Relaxed structures from a DFT study of a Si vacancy near the interface of Si3N4 on Si(001)

They can include metastable forms and reference structures, such as a clean host or a free molecule. Learned potentials proposed many of the starting structures, and made any amorphous part.

A periodic cell (H18N72Si162, charge +1, net moment 1 μB), relaxed in r2SCAN:
252
Lattice="11.5491 0 0 0 11.5491 0 0.5542 0.4135 28.1478" pbc="T T T"
N 6.836 3.518 0.024
Si 6.551 8.941 0.042
N 11.387 5.005 0.056
N 6.548 10.631 0.118
H 0.081 5.977 0.209
N 4.019 3.929 0.452
N 4.151 0.224 0.566
Si 9.707 0.452 0.783
Si 9.922 4.539 0.971
Si 9.712 8.457 0.967
Si 2.46 3.454 1.128
Si 5.62 3.798 1.21
Si 2.541 11.522 1.231
Si 2.811 7.729 1.333
Si 5.64 11.416 1.407
Si 5.205 7.834 1.552
Si 9.968 2.364 2.215
Si 2.123 5.668 2.346
Si 9.773 6.38 2.368
Si 5.882 5.809 2.509
Si 9.632 10.203 2.475
Si 5.987 1.924 2.578
Si 2.166 9.645 2.58
Si 2.265 1.814 2.703
Si 5.719 9.684 2.929
Si 8.035 2.179 3.724
Si 0.187 6.07 3.705
Si 0.204 2.166 3.792
Si 7.876 6.061 3.77
Si 0.102 9.898 3.769
Si 3.969 5.785 3.895
Si 7.829 9.862 3.952
Si 4.146 1.954 4.06
Si 3.846 9.75 4.224
Si 0.195 4.13 5.121
Si 7.94 4.099 5.125
Si 0.177 7.943 5.149
Si 0.176 0.242 5.193
Si 7.903 0.288 5.222
Si 7.863 7.902 5.244
Si 4.064 3.952 5.32
Si 3.963 7.718 5.329
Si 4.014 0.142 5.494
Si 9.841 4.091 6.528
Si 9.822 0.209 6.596
Si 2.079 4.064 6.58
Si 6.043 4.068 6.588
Si 2.036 7.873 6.625
Si 5.947 7.867 6.615
Si 9.819 7.889 6.562
Si 2.025 0.23 6.69
Si 6.025 0.215 6.682
Si 9.833 2.177 7.917
Si 2.061 2.18 7.992
Si 6.002 2.17 7.989
Si 2.083 5.967 7.986
Si 6.002 5.976 8.001
Si 9.831 5.985 7.954
Si 2.087 9.801 7.981
Si 5.994 9.794 7.982
Si 9.826 9.807 7.953
Si 4.033 2.183 9.302
Si 7.939 2.176 9.324
Si 4.039 6.004 9.328
Si 4.042 9.82 9.312
Si 7.912 9.801 9.347
Si 11.707 2.183 9.35
Si 7.931 6.013 9.368
Si 11.731 5.982 9.354
Si 0.187 9.794 9.356
Si 4.048 0.223 10.614
Si 7.936 0.227 10.64
Si 11.747 0.22 10.641
Si 4.036 4.09 10.697
Si 7.904 4.085 10.721
Si 11.733 4.096 10.737
Si 4.055 7.917 10.731
Si 7.942 7.923 10.785
Si 11.757 7.879 10.76
Si 5.983 0.262 11.943
Si 2.133 0.242 11.974
Si 9.854 0.177 12.013
Si 2.126 4.119 12.084
Si 5.953 4.086 12.068
Si 9.822 4.117 12.09
Si 2.139 7.92 12.137
Si 5.979 7.921 12.121
Si 9.878 7.945 12.183
Si 9.841 2.111 13.308
Si 6.067 9.949 13.342
Si 2.164 2.146 13.36
Si 5.92 2.129 13.376
Si 2.117 9.929 13.395
Si 5.947 5.966 13.505
Si 9.778 5.994 13.531
Si 9.971 9.917 13.535
Si 2.162 5.985 13.554
Si 7.908 1.998 14.591
Si 11.769 2.074 14.623
Si 4.104 10.104 14.594
Si 7.97 9.826 14.749
Si 4.012 2.203 14.82
Si 11.732 6.031 14.85
Si 7.831 5.902 14.917
Si 4.089 6.032 15.001
Si 0.37 10.064 15.006
Si 4.148 8.256 15.94
Si 11.627 3.927 16.007
Si 7.866 3.776 16.059
Si 8.096 11.756 16.077
Si 3.866 0.308 16.189
Si 7.789 7.915 16.155
Si 11.819 7.981 16.189
Si 4.125 3.978 16.451
Si 1.4 11.378 17.09
H 9.673 9.791 17.204
Si 9.776 3.256 17.303
Si 9.752 8.293 17.328
Si 2.319 8.499 17.31
Si 1.905 4.109 17.397
Si 6.045 11.721 17.39
Si 5.903 8.549 17.462
Si 9.976 0.858 17.696
Si 6.202 3.253 17.657
N 1.883 10.033 18.093
N 11.819 0.74 18.193
N 6.049 10.153 18.183
N 6.277 1.585 18.445
N 2.755 7.315 18.504
N 5.641 7.373 18.715
N 9.748 4.144 18.839
H 6.417 6.736 18.868
H 11.591 7.148 18.883
H 6.765 10.098 18.922
N 6.64 4.354 18.966
N 1.335 4.517 18.956
N 4.012 5.068 19.433
Si 4.184 6.801 19.386
Si 1.355 7.309 19.532
Si 9.73 8.619 19.647
N 11.002 9.821 19.59
Si 8.206 4.088 19.699
Si 11.272 4.207 19.706
Si 1.155 10.09 19.699
Si 9.757 11.062 19.675
Si 11.916 1.096 20.031
N 8.564 9.914 20.138
Si 6.41 1.67 20.214
Si 5.359 4.273 20.202
Si 2.483 4.904 20.289
N 11.85 2.751 20.451
N 1.679 8.727 20.479
N 7.814 2.611 20.607
N 5.096 2.676 20.697
N 1.563 11.514 20.655
N 10.434 0.576 20.787
N 1.736 6.329 20.828
H 4.002 10.253 20.807
N 9.238 7.662 21.017
H 9.859 1.355 21.111
N 8.39 5.014 21.135
N 10.971 4.981 21.241
N 4.155 7.147 21.16
H 6.005 8.544 21.151
N 5.982 0.515 21.48
Si 2.588 7.738 21.507
H 6.522 5.752 21.622
N 5.769 5.075 21.672
Si 9.618 6.085 21.719
Si 8.252 9.085 21.653
N 3.079 4.34 21.802
N 6.529 9.116 21.813
N 3.946 10.373 21.82
Si 11.226 3.377 21.955
Si 8.273 3.55 22.016
Si 4.87 1.746 22.141
Si 2.599 11.446 22.147
Si 4.279 5.691 22.213
N 3.154 1.532 22.315
Si 5.654 10.529 22.29
N 9.756 2.74 22.39
H 11.552 8.771 22.506
Si 2.502 3.055 22.81
H 10.959 11.517 22.785
N 11.286 7.937 23.02
N 0.809 2.954 23.124
N 2.4 8.069 23.089
N 8.921 9.465 23.246
N 9.324 6.345 23.45
N 7.972 3.756 23.727
N 2.054 10.816 23.739
N 8.202 0.899 23.844
N 5.42 2.003 23.793
Si 9.813 8.032 23.846
N 10.857 11.466 23.804
Si 9.088 2.365 23.917
N 4.206 5.927 23.907
Si 1.095 7.405 23.901
N 1.352 5.761 24.042
N 6.014 10.803 23.993
Si 9.202 11.03 24.175
N 3.058 3.496 24.348
H 4.403 7.902 24.251
Si 2.644 9.24 24.291
Si 6.566 0.853 24.434
H 0.581 5.248 24.46
Si 8.389 5.273 24.498
Si 2.809 5.176 24.723
N 4.274 8.814 24.679
Si 0.775 11.511 24.744
Si 11.983 2.713 24.784
N 7.044 6.264 24.878
Si 5.49 5.615 25.008
N 10.281 2.472 25.058
Si 4.448 2.768 25.05
N 1.387 8.411 25.296
Si 5.537 9.747 25.285
N 1.288 1.459 25.493
N 10.093 8.37 25.559
N 5.218 4.112 25.77
N 11.953 4.06 25.843
N 8.796 10.809 25.855
N 9.111 4.829 26.024
N 11.902 10.689 26.133
N 6.566 0.988 26.175
Si 10.323 3.682 26.241
N 3.912 1.705 26.294
N 6.971 8.815 26.277
Si 11.66 9.014 26.255
Si 6.764 7.05 26.437
Si 8.81 9.198 26.356
N 2.8 5.319 26.458
N 4.739 10.558 26.526
N 5.186 6.495 26.552
Si 2.291 1.695 26.915
Si 5.027 0.617 26.993
H 4.022 10.022 26.997
Si 7.994 11.923 27.023
Si 1.403 4.551 27.123
Si 4.426 5.043 27.053
H 10.337 3.236 27.632
Si 8.576 5.054 27.685
N 7.793 6.56 27.676
Si 11.994 11.06 27.812
N 9.029 1.323 27.881
N 2.044 3.165 27.913
H 2.984 8.328 28.05
N 11.597 9.233 28.02
N 2.03 11.872 27.986
H 7.722 2.961 28.118
H 8.374 7.292 28.074
N 8.832 8.985 28.066

A periodic cell (H18N72Si162, charge +3, net moment 1 μB), relaxed in r2SCAN:
252
Lattice="11.5491 0 0 0 11.5491 0 0.5542 0.4135 28.1478" pbc="T T T"
N 6.835 3.513 0.026
Si 6.541 8.937 0.028
N 11.394 4.984 0.079
N 6.558 10.63 0.134
H 0.062 5.967 0.199
N 4.013 3.908 0.456
N 4.144 0.211 0.575
Si 9.714 0.429 0.779
Si 9.704 8.443 0.943
Si 9.916 4.522 0.959
Si 2.454 3.432 1.118
Si 5.615 3.787 1.205
Si 2.535 11.518 1.23
Si 2.802 7.72 1.33
Si 5.636 11.408 1.408
Si 5.199 7.826 1.543
Si 9.953 2.343 2.238
Si 2.118 5.659 2.351
Si 9.763 6.368 2.38
Si 5.873 5.799 2.505
Si 9.63 10.158 2.501
Si 5.982 1.915 2.584
Si 2.154 9.627 2.591
Si 2.256 1.808 2.717
Si 5.708 9.663 2.935
Si 8.022 2.171 3.738
Si 0.181 6.054 3.699
Si 0.199 2.156 3.798
Si 7.864 6.052 3.769
Si 0.093 9.889 3.776
Si 3.962 5.772 3.893
Si 7.807 9.866 3.962
Si 4.14 1.951 4.061
Si 3.83 9.754 4.227
Si 0.186 4.123 5.134
Si 7.931 4.094 5.135
Si 0.166 0.234 5.207
Si 7.896 0.285 5.24
Si 0.169 7.926 5.159
Si 4.058 3.943 5.33
Si 3.969 7.7 5.328
Si 7.857 7.889 5.25
Si 4.008 0.134 5.504
Si 9.832 4.086 6.535
Si 9.812 0.207 6.608
Si 2.074 4.062 6.585
Si 6.036 4.065 6.593
Si 2.031 7.881 6.62
Si 5.941 7.868 6.619
Si 9.809 7.888 6.566
Si 2.015 0.232 6.695
Si 6.016 0.214 6.692
Si 9.826 2.173 7.928
Si 2.057 2.177 7.998
Si 5.996 2.167 7.997
Si 2.087 5.964 7.986
Si 5.996 5.966 8.007
Si 9.825 5.979 7.958
Si 2.09 9.801 7.984
Si 5.99 9.79 7.988
Si 9.824 9.805 7.96
Si 4.027 2.185 9.305
Si 7.931 2.177 9.329
Si 4.034 6.012 9.331
Si 11.727 5.994 9.35
Si 4.038 9.818 9.316
Si 7.906 9.8 9.348
Si 11.701 2.184 9.352
Si 7.927 6.018 9.37
Si 11.732 9.795 9.356
Si 4.049 0.222 10.611
Si 7.93 0.223 10.64
Si 11.748 0.22 10.639
Si 4.033 4.09 10.697
Si 7.895 4.084 10.723
Si 11.735 4.097 10.733
Si 4.054 7.919 10.735
Si 7.938 7.923 10.786
Si 11.759 7.881 10.761
Si 5.977 0.263 11.946
Si 2.132 0.24 11.968
Si 9.849 11.723 12.005
Si 2.121 4.134 12.082
Si 5.947 4.094 12.07
Si 9.819 4.136 12.082
Si 2.137 7.924 12.14
Si 5.975 7.924 12.123
Si 9.874 7.952 12.179
Si 2.185 2.145 13.345
Si 9.828 2.11 13.291
Si 6.066 9.949 13.343
Si 5.918 2.132 13.373
Si 2.118 9.933 13.395
Si 5.943 5.971 13.505
Si 9.773 6.003 13.53
Si 9.97 9.918 13.533
Si 2.161 5.992 13.557
Si 7.902 2.007 14.593
Si 11.771 2.156 14.562
Si 4.101 10.107 14.597
Si 7.967 9.83 14.748
Si 4.016 2.21 14.825
Si 11.728 6.052 14.846
Si 7.826 5.908 14.917
Si 4.088 6.036 15.005
Si 0.367 10.08 14.999
Si 4.149 8.258 15.941
Si 11.62 3.949 16.013
Si 7.864 3.784 16.058
Si 8.102 11.759 16.076
Si 3.868 0.311 16.192
Si 7.789 7.92 16.152
Si 11.816 7.999 16.19
Si 4.129 3.985 16.452
Si 1.404 11.387 17.107
H 9.665 9.8 17.201
Si 9.77 3.256 17.305
Si 9.748 8.302 17.33
Si 2.322 8.503 17.313
Si 1.909 4.12 17.399
Si 6.046 11.724 17.391
Si 5.902 8.551 17.466
Si 9.973 0.86 17.704
Si 6.202 3.251 17.661
N 1.88 10.035 18.094
N 11.818 0.748 18.192
N 6.052 10.156 18.178
N 6.277 1.586 18.443
N 2.752 7.311 18.499
N 5.636 7.372 18.711
N 9.746 4.14 18.838
H 6.422 6.754 18.891
H 11.59 7.143 18.871
H 6.756 10.101 18.93
N 6.637 4.352 18.965
N 1.332 4.509 18.955
N 4.008 5.062 19.431
Si 4.181 6.796 19.385
Si 1.35 7.303 19.529
Si 9.724 8.621 19.65
N 10.997 9.823 19.589
Si 8.202 4.086 19.699
Si 11.268 4.205 19.71
Si 1.149 10.087 19.705
Si 9.751 11.061 19.683
Si 11.914 1.098 20.039
N 8.557 9.915 20.14
Si 6.407 1.667 20.217
Si 5.355 4.269 20.203
Si 2.481 4.897 20.291
N 11.85 2.752 20.458
N 1.675 8.721 20.476
N 7.81 2.608 20.607
N 5.09 2.671 20.696
N 1.556 11.511 20.658
N 10.429 0.58 20.788
N 1.731 6.323 20.823
H 3.992 10.241 20.811
N 9.231 7.662 21.016
H 9.853 1.359 21.111
N 8.384 5.013 21.133
N 10.966 4.98 21.243
N 4.152 7.141 21.159
H 5.989 8.526 21.171
N 5.977 0.511 21.482
Si 2.585 7.732 21.503
H 6.514 5.75 21.621
N 5.765 5.07 21.675
Si 9.611 6.083 21.716
Si 8.242 9.081 21.652
N 3.074 4.335 21.806
N 6.521 9.111 21.816
N 3.939 10.367 21.824
Si 11.22 3.378 21.96
Si 8.264 3.55 22.016
Si 4.863 1.741 22.139
Si 2.594 11.442 22.148
Si 4.274 5.686 22.215
N 3.147 1.528 22.319
Si 5.646 10.524 22.288
N 9.749 2.741 22.394
H 11.547 8.76 22.495
Si 2.494 3.049 22.813
H 10.955 11.515 22.787
N 11.279 7.931 23.017
N 0.8 2.95 23.132
N 2.395 8.059 23.087
N 8.912 9.462 23.247
N 9.313 6.344 23.447
N 7.961 3.755 23.728
N 2.048 10.809 23.741
N 8.194 0.895 23.847
N 5.412 1.997 23.795
Si 9.805 8.028 23.838
N 10.851 11.463 23.805
Si 9.076 2.364 23.916
N 4.197 5.92 23.911
Si 1.087 7.396 23.895
N 1.343 5.752 24.046
N 6.005 10.799 23.996
Si 9.195 11.026 24.169
H 4.393 7.894 24.261
Si 2.636 9.231 24.285
Si 6.559 0.848 24.43
N 3.048 3.487 24.355
H 0.565 5.238 24.446
Si 8.377 5.274 24.49
Si 2.8 5.167 24.723
N 4.263 8.807 24.688
Si 0.768 11.501 24.742
Si 11.969 2.703 24.788
N 7.033 6.263 24.883
Si 4.441 2.761 25.048
Si 5.481 5.607 25.008
N 10.265 2.465 25.066
N 1.381 8.399 25.292
Si 5.526 9.743 25.283
N 1.275 1.448 25.5
N 10.086 8.36 25.557
N 5.213 4.103 25.774
N 11.939 4.047 25.857
N 8.795 10.804 25.856
N 9.1 4.837 26.021
N 11.897 10.676 26.133
N 6.564 0.98 26.18
Si 10.305 3.684 26.236
Si 11.652 8.998 26.242
N 3.907 1.695 26.299
N 6.965 8.811 26.285
Si 8.805 9.191 26.347
Si 6.753 7.044 26.439
N 2.793 5.307 26.464
N 4.747 10.544 26.545
N 5.177 6.485 26.562
Si 2.284 1.683 26.908
Si 5.023 0.609 26.991
H 4.003 10.019 26.984
Si 7.993 11.912 27.014
Si 1.399 4.538 27.124
Si 4.419 5.03 27.051
H 10.284 3.25 27.64
Si 8.564 5.057 27.675
N 7.776 6.558 27.689
Si 11.999 11.032 27.807
N 9.031 1.3 27.899
N 2.037 3.149 27.917
N 11.597 9.213 28.019
N 2.019 11.865 27.996
H 7.707 2.955 28.096
H 8.366 7.289 28.075
H 2.966 8.317 28.051
N 8.827 8.982 28.063

A periodic cell (H18N72Si162, charge +4), relaxed in r2SCAN:
252
Lattice="11.5491 0 0 0 11.5491 0 0.5542 0.4135 28.1478" pbc="T T T"
N 6.833 3.529 0.025
Si 6.538 8.954 0.023
N 11.396 4.992 0.09
N 6.558 10.648 0.132
H 0.036 5.985 0.182
N 4.011 3.918 0.449
N 4.145 0.229 0.572
Si 9.716 0.425 0.775
Si 9.708 8.452 0.926
Si 9.918 4.521 0.957
Si 2.455 3.435 1.112
Si 5.611 3.796 1.205
Si 2.537 11.527 1.222
Si 2.81 7.725 1.33
Si 5.635 11.419 1.404
Si 5.208 7.834 1.543
Si 9.954 2.337 2.253
Si 2.129 5.667 2.361
Si 9.765 6.375 2.392
Si 5.876 5.806 2.511
Si 9.64 10.146 2.518
Si 5.986 1.921 2.585
Si 2.165 9.631 2.594
Si 2.264 1.812 2.72
Si 5.716 9.669 2.935
Si 8.026 2.159 3.748
Si 0.189 6.037 3.702
Si 0.209 2.14 3.803
Si 7.871 6.04 3.777
Si 0.106 9.87 3.783
Si 3.974 5.764 3.906
Si 7.814 9.85 3.97
Si 4.15 1.938 4.064
Si 3.842 9.741 4.234
Si 0.199 4.107 5.141
Si 7.941 4.079 5.147
Si 0.18 0.218 5.216
Si 7.91 0.271 5.25
Si 0.184 7.911 5.173
Si 4.068 3.928 5.335
Si 3.987 7.691 5.345
Si 7.868 7.877 5.266
Si 4.024 0.119 5.51
Si 9.85 4.055 6.541
Si 9.829 0.181 6.615
Si 2.09 4.031 6.594
Si 6.047 4.033 6.603
Si 2.049 7.848 6.635
Si 5.961 7.834 6.644
Si 9.824 7.855 6.578
Si 2.033 0.203 6.702
Si 6.032 0.184 6.702
Si 9.848 2.145 7.937
Si 2.071 2.147 8.007
Si 6.012 2.135 8.01
Si 2.105 5.93 7.997
Si 6.015 5.926 8.026
Si 9.85 5.941 7.966
Si 2.107 9.775 7.993
Si 6.014 9.766 8.007
Si 9.848 9.779 7.966
Si 4.042 2.142 9.316
Si 7.954 2.134 9.337
Si 4.056 9.78 9.327
Si 11.722 2.148 9.368
Si 0.202 5.942 9.365
Si 7.956 5.932 9.383
Si 4.053 5.962 9.35
Si 0.205 9.76 9.369
Si 7.939 9.76 9.363
Si 4.054 0.183 10.629
Si 0.217 0.185 10.655
Si 7.981 0.191 10.657
Si 4.049 4.038 10.717
Si 4.058 7.879 10.743
Si 7.967 4.006 10.771
Si 0.215 4.056 10.756
Si 0.229 7.839 10.759
Si 7.964 7.854 10.759
Si 6.005 0.218 11.933
Si 2.143 0.214 12.001
Si 2.149 4.067 12.117
Si 5.981 4.051 12.069
Si 6.005 7.843 12.091
Si 9.889 11.695 12.052
Si 9.893 3.997 12.165
Si 9.88 7.846 12.155
Si 2.145 7.877 12.158
Si 6.146 9.878 13.284
Si 2.174 2.102 13.409
Si 6.031 2.073 13.367
Si 2.073 9.898 13.413
Si 10.046 2.006 13.459
Si 5.955 5.926 13.508
Si 9.8 5.92 13.531
Si 9.941 9.815 13.47
Si 2.172 5.942 13.57
Si 4.138 9.987 14.486
Si 8.015 1.977 14.604
Si 4.061 2.283 14.801
Si 7.994 9.772 14.752
Si 7.843 5.873 14.899
Si 11.741 5.905 14.863
Si 0.43 1.802 14.95
Si 4.101 6.016 15.011
Si 11.791 9.824 14.976
Si 4.519 0.284 15.818
Si 7.851 3.775 16.047
Si 11.641 3.833 16.034
Si 4.164 8.241 15.952
Si 8.239 11.72 16.058
Si 11.79 7.828 16.206
Si 7.798 7.871 16.152
Si 4.129 4.004 16.506
Si 0.78 11.324 16.938
Si 2.274 8.571 17.237
H 9.705 9.739 17.167
Si 9.729 3.299 17.323
Si 9.746 8.241 17.347
Si 1.882 4.156 17.429
Si 6.285 11.71 17.403
Si 5.935 8.553 17.457
Si 6.205 3.262 17.663
Si 9.797 0.924 17.792
N 1.739 10.175 17.907
N 11.59 0.733 18.233
N 6.13 10.155 18.172
N 6.313 1.589 18.436
N 2.764 7.4 18.448
N 5.647 7.402 18.711
N 9.715 4.204 18.84
H 11.592 7.212 18.854
N 6.618 4.372 18.962
N 1.307 4.558 18.98
H 6.441 6.825 18.969
H 6.77 10.061 18.975
N 3.979 5.118 19.415
Si 4.175 6.852 19.363
Si 1.361 7.383 19.481
N 10.959 9.853 19.579
Si 1.121 10.175 19.619
Si 8.178 4.123 19.712
Si 11.236 4.247 19.712
Si 9.702 8.629 19.664
Si 9.688 11.069 19.732
Si 11.817 1.115 20.065
Si 6.4 1.692 20.216
Si 5.321 4.303 20.188
N 8.519 9.905 20.159
Si 2.454 4.977 20.292
N 11.775 2.771 20.437
N 1.722 8.826 20.376
N 7.794 2.64 20.615
N 1.518 11.57 20.616
N 5.071 2.696 20.669
N 10.363 0.577 20.849
N 1.722 6.423 20.795
H 3.985 10.31 20.782
N 9.204 7.673 21.029
N 4.149 7.201 21.137
H 9.793 1.351 21.199
N 8.364 5.04 21.151
H 5.927 8.509 21.241
N 10.956 5.014 21.25
N 5.961 0.538 21.474
Si 2.59 7.835 21.456
H 6.505 5.754 21.62
N 5.73 5.104 21.659
Si 9.599 6.104 21.729
Si 8.204 9.079 21.671
N 3.042 4.396 21.795
N 6.483 9.127 21.833
N 3.911 10.411 21.797
Si 11.193 3.405 21.956
Si 8.244 3.574 22.028
Si 4.843 1.771 22.124
Si 2.564 11.488 22.119
Si 4.252 5.743 22.204
N 3.125 1.571 22.294
Si 5.621 10.554 22.286
N 9.729 2.769 22.405
H 11.513 8.802 22.491
Si 2.476 3.094 22.796
H 10.933 11.53 22.787
N 11.259 7.959 22.997
N 2.371 8.123 23.043
N 0.783 2.98 23.12
N 8.89 9.477 23.255
N 9.309 6.362 23.459
N 7.941 3.778 23.741
N 2.029 10.854 23.717
N 8.18 0.919 23.847
N 5.395 2.024 23.782
Si 9.795 8.047 23.839
N 10.832 11.483 23.806
Si 9.06 2.389 23.927
N 4.184 5.965 23.905
Si 1.081 7.432 23.859
N 1.337 5.79 24.032
N 5.983 10.832 23.992
Si 9.178 11.046 24.167
N 3.036 3.522 24.339
H 4.366 7.922 24.259
Si 2.619 9.277 24.26
Si 6.543 0.878 24.425
H 0.553 5.283 24.428
Si 8.365 5.298 24.497
Si 2.788 5.202 24.716
N 4.244 8.845 24.668
Si 0.753 11.531 24.733
Si 11.961 2.733 24.781
N 7.023 6.29 24.883
Si 4.426 2.79 25.035
Si 5.468 5.639 25.001
N 10.257 2.491 25.069
N 1.374 8.431 25.262
Si 5.511 9.769 25.275
N 1.265 1.476 25.494
N 10.083 8.382 25.554
N 5.201 4.131 25.761
N 11.932 4.077 25.853
N 8.787 10.826 25.855
N 9.093 4.861 26.027
N 11.897 10.698 26.126
N 6.558 1.007 26.177
Si 10.301 3.712 26.235
Si 11.651 9.02 26.225
N 3.899 1.72 26.29
N 6.959 8.832 26.284
Si 8.8 9.212 26.342
Si 6.744 7.067 26.439
N 2.785 5.329 26.46
N 4.741 10.568 26.544
N 5.166 6.51 26.562
Si 2.278 1.702 26.9
Si 5.017 0.635 26.984
Si 4.413 5.05 27.045
H 3.992 10.046 26.98
Si 7.987 11.933 27.009
Si 1.397 4.556 27.121
H 10.275 3.281 27.645
Si 8.555 5.079 27.677
N 7.765 6.578 27.693
Si 12.001 11.044 27.799
N 9.032 1.31 27.905
N 2.033 3.164 27.913
N 11.601 9.224 28.006
N 2.018 11.882 27.991
H 7.7 2.97 28.084
H 8.358 7.308 28.076
H 2.97 8.314 28.051
N 8.827 9 28.06
